Task: estimate the MACE-MPA-0 (machine-learned potential) result for ilmenite CdSnO3 in R-3 (+1.5% uniaxial strain along [11-20], other dimensions held).
Answer: strain energy per atom 2.200 meV per atom and uniaxial tensile stress (negative in compression) 3.441 GPa

Q: What does MEAM (force field) give for Si5C in I-4m2 (+2.25% biaxial strain in the (001) plane, other dimensions held)?
A: The strain energy per atom is 12.92 meV per atom and the average in-plane stress (tensile positive) is 5.270 GPa.

Q: What does SCAN give for MgZnO$_2$ in P3m1 (-2% biaxial strain in the (0001) plane)?
A: The strain energy per atom is 6.993 meV per atom and the average in-plane stress (tensile positive) is -4.653 GPa.

Q: What does DFT (r2SCAN) give for Cd$_3$ZnO$_4$ in P$\bar{4}$3m (+0.5% biaxial strain in the (110) plane)?
A: The strain energy per atom is 0.304 meV per atom and the average in-plane stress (tensile positive) is 0.653 GPa.

Q: What does DFT (r2SCAN) give for ScInZnSe3 in Cmcm (+2% biaxial strain in the (010) plane, other dimensions held)?
A: The strain energy per atom is 5.923 meV per atom and the average in-plane stress (tensile positive) is 1.829 GPa.

Q: What does DFT (r2SCAN) give for La3CuSnSe7 in P63 (-4.5% uniaxial strain along [11-20])?
A: The strain energy per atom is 8.888 meV per atom and the uniaxial tensile stress (negative in compression) is -2.012 GPa.

Task: estimate the Stillinger-Weber (force field) result for CdZn7Se2Te6 in Pmm2 (+0.8% biaxial strain in the (010) plane).
Answer: strain energy per atom 1.020 meV per atom and average in-plane stress (tensile positive) 0.736 GPa

Q: What does SCAN+rVV10 give for InGa$_2$N$_3$ in I$\bar{4}$m2 (+1.5% uniaxial strain along [001])?
A: The strain energy per atom is 1.139 meV per atom and the uniaxial tensile stress (negative in compression) is 2.215 GPa.